At the transition-state theory on HSE06-D3(BJ)//r²SCAN+rVV10 with a CCSD(T) cluster correction level, the etch step (*O)2SiF2 + H2O(g) → (*O)SiF2(OH) + *OH (H2O breaking the Si-O back bond; once the site has reacted with 1 HF) on a-SiO₂ (4.1 F/nm²) (at the Si atom initially bonded to two F (1.56, 1.57 Å) and two O (1.60, 1.60 Å), 1.60 Å bond cleaved, 1.45 nm² surface cell) (remark: r2SCAN+rVV10 missed its lab check on barriers; one patch of a glass that a learned potential made; one site of one small amorphous model; the surface is metastable, as it has a lower form) shows a base-10 logarithm of the reaction rate in s⁻¹ per unoccupied site, starting from the gaseous reactant at 1 Torr and 25 °C of -13.5, a base-10 logarithm of the reaction rate in s⁻¹ per unoccupied site, starting from the gaseous reactant at 1 Torr and 250 °C of -6.9, a base-10 logarithm of the reaction rate in s⁻¹ per unoccupied site, starting from the gaseous reactant at 1 Torr and 600 °C of -3.2, a log10 of the rate constant in s⁻¹ for reaction from the adsorbed state at 25 °C of -8.7, a log10 of the rate constant in s⁻¹ for reaction from the adsorbed state at 250 °C of 0.2 and a log10 of the rate constant in s⁻¹ for reaction from the adsorbed state at 600 °C of 4.9.